| compound | symmetry | system | experiment | theory | result |
|---|---|---|---|---|---|
| Ta₂VC₃ | Immm, no. 71 | - | - | PBE | ΔHf -0.56 eV atom⁻¹ |
| CsCuI₃ | P6₃/mmc, no. 194 | - | - | SevenNet-l3i5 (machine-learned potential) | ΔHf -0.78 eV atom⁻¹ |
| In₂Al₂PBi₃ | Pmm2, no. 25 | - | - | PBEsol | mass density 6.240 g/cm^3; mean distance to the closest neighbouring atom 2.620 Å; cell length a 4.470 Å; lattice parameter b 8.893 Å; cell parameter along the c axis 6.304 Å; ⟨d⟩ from the Bi site to its 4 NNs 2.813 Å |
| LaAg3Si2 | P6/mmm | - | - | PBEsol | calculated band gap 0.00 eV |
| Ta₄CN₃ | R3̄m, no. 166 | P = 5 GPa | - | PBEsol | cell length a 3.096 Å; cell parameter along the c axis 30.36 Å; mass density 15.37 g/cm^3; mean distance to the closest neighbouring atom 2.170 Å; shortest center-to-vertex distance in the N coordination polyhedron 2.162 Å; longest N–X distance (X = first-shell neighbor) 2.243 Å |
| ε-Fe2N-type W₂C | - | -1.5% biaxial strain parallel to (0001) | - | optB86b-vdW | average volume per atom 12.4 Å³/atom |
| VHfTaC₃ | P3m1, no. 156 | - | - | PBE | average volume per atom 10.9 Å³/atom |
| Co₂NiSi₆ | Cmmm, no. 65 | - | - | PBE | calculated band gap 0.00 eV |
| ScBaPI₂ | P6̄m2, no. 187 | P = 6 GPa | - | r²SCAN+rVV10 | average volume per atom 34.3 Å³/atom |
| InB₃P₄ | P4̄3m, no. 215 | - | - | LDA | min. optical phonon freq. at Γ (imag. as negative) 132.1 cm⁻¹ |
| sulvanite-type Cu₃TaS₄ | P4̄3m, no. 215 | - | - | PBEsol | average volume per atom 20.0 Å³/atom |
| CuInSn₂O₆ | Pmm2, no. 25 | - | - | PBEsol | calculated band gap 0.00 eV |
| SrScZnTaO6 | F-43m | - | - | PBE | ΔHf -2.37 eV atom⁻¹ |
| Sr₂MgReO₆ | Fm3̄m, no. 225 | - | - | PBEsol | net magnetization 0.09 Bohr magnetons per atom |
| akimotoite (MgSiO₃) | - | - | MgSiO3 (enstatite, Pbca): band gap 8.8 eV (300 K, normal-incidence specular reflectance) | PBEsol | calculated band gap 6.02 eV |
| Cd4Zn4S3Te5 | P3m1 | - | - | MACE-MPA-0 (machine-learned potential) | ΔHf -0.50 eV atom⁻¹ |